First-principles data

a substitutional nitrogen impurity (N_O) in an amorphous oxide of Ga and Zn in the atomic ratio 2:1 (at an O site originally bonded to Ga at 1.82 Å, Ga at 1.84 Å, Zn at 1.95 Å, Fermi level at the conduction band minimum, against ½N2 and ½O2) was studied in hybrid DFT (HSE06) (remark: a learned potential made the glass; not checked against measurements, and a related check on crystals missed; one site in one model), where its formation energy in charge state +1 equals 6.10 eV and its formation energy in charge state -1 equals 3.55 eV.
The reaction [C6H3N3]H* + RuO4 → [C6H3N3]ORuO2(OH)* at a full inhibitor layer of benzotriazole (bound by benzotriazole + NH2* → C6H4N3* + NH3; 3.4 per nm²), less one molecule per cell, on amorphous Si3N4 with 4.3 NH2 and 4.3 NH per 100 Å² of surface (1.16 nm² cell) was studied in HSE06-D3(BJ)//r2SCAN+rVV10 (remark: not checked against measurements; its edge-sharing tetrahedra may be unusually reactive; one patch of a glass that a learned potential made; the slab has a lower form), where its apparent activation energy relative to the separated reactants equals 0.33 eV, its ETS − EIS, with the adsorbed state as initial state (IS) equals 1.01 eV and its reaction energy to the adsorbed products, relative to the separated reactants equals -2.26 eV.
the [MgF(H2O)5]⁺(aq) → [MgF(H2O)4]⁺(aq) step (octahedral → TBP, both in the singlet state) (balanced by liquid water) was studied in ωB97M-V/SMD//B3LYP-D4 with no outer waters (remark: not checked against measurements), where its standard-state Gibbs free energy change (25 °C) equals 9.4 kJ/mol.
Within RPBE on rescaled r2SCAN geometries, a free-standing 0.43 nm diameter [110] nanowire of W (Im-3m) (4 atoms per repeat) (remark: not checked against measurements) is found to have an E − E_bulk per atom at 0 K of 2.964 eV/atom and a (E − E_bulk)/A at 0 K (A the nominal surface area) of 3.11 J m⁻².
Within r2SCAN+rVV10, the reaction O-H* + Mo(NMe2)4 → O-Mo(NMe2)3* + HNMe2 (Mo(NMe2)4 = tetrakis(dimethylamido)molybdenum) on methylated amorphous SiO2 with 2.8 Si-CH3/nm² and 1.4 OH/nm² (model of SiOCH) (1.45 nm² cell) (remark: this method missed its lab check on barriers; one patch of a glass that a learned potential made; the slab may have a lower form) is found to have an ETS − EIS, with the adsorbed state as initial state (IS) of 0.10 eV and an apparent activation energy relative to the separated reactants of -0.83 eV.
Within r2SCAN+rVV10//rev-vdW-DF2, AlH2F(a) → AlH2(a) + F(a) on the Mo(110) facet (remark: this method puts whole depositions too far uphill) is found to have a surface reaction energy ΔE, each adsorbate in its own cell of 0.78 eV.
Within LC-ωPBE-D3(BJ)/SMD//B3LYP-D4 with no outer waters, [Ru(H2O)6]³⁺ + CN⁻ ⇌ [Ru(CN)(H2O)5]²⁺ + H2O in water (ligand, in any protonation state: cyanide) (remark: the same calculation in ωB97M-V/SMD missed its lab check; the method's mean absolute error on like measurements is 8.8 log units) is found to have a log10 of the complex formation constant at 25 °C of 29.1.
the reaction Co(Cp)* → Co* + (Cp)* on Co/Si-terminated CoSi2(110) was studied in r2SCAN+rVV10//rev-vdW-DF2 (remark: this method puts whole depositions too far uphill), where its surface reaction energy ΔE, each adsorbate in its own cell equals -0.44 eV.